Q: What does r2SCAN give for InKCs2Cl6 [R-3] (remark: doubtful: the cell and its end members may not have kept one structure)?
A: The excess enthalpy over a mechanical mixture of R-3 K3InCl6 and R-3 Cs3InCl6 is -32.49 meV atom⁻¹.